Simulation summary

According to ωB97M-V/C-PCM//B3LYP-D4, the Ge–H bond-breaking reaction between the OH⁻ anion and the Ge model cluster GeH$_2$(GeH$_3$)-H with water as solvent (microsolvated by 3 additional H2O, c(etchant) = 1 mol/L, direct path without an adduct) (remark: this method missed its lab check; rough, as its top isn't a saddle; ωB97M-V's barriers for Ge and SiGe are far above those from measured etch rates) has a Gibbs free energy of activation ΔG‡ at 25 °C for the greatest climb from the reactants or any previously reached minimum of 121.9 kJ mol⁻¹ and a base-10 logarithm of the per-bond Eyring rate in s⁻¹ at 25 °C and an etchant concentration of 1 mol L⁻¹ of -8.6.
At the DFT-LDA level, Ga,F-codoped polar orthorhombic Hf$_{0.5}$Zr$_{0.5}$O$_2$ (Pca2₁) with Ga on 6.25% of cation sites and F on 3.12% of anion sites (no applied stress, one quasirandom Hf$_{15}$Zr$_{15}$Ga$_2$O$_{62}$F$_2$ supercell, single-domain homogeneous reversal by way of the T phase (P4_2/nmc)) (remark: the same calculation in r2SCAN+rVV10 missed its lab check; the tetragonal structure is distorted; real films switch at far lower fields) shows an intrinsic switching field from the maximum slope of the energy path, forward of 12.4 MV/cm and an intrinsic switching field from the maximum slope of the energy path, backward of 8.8 MV/cm.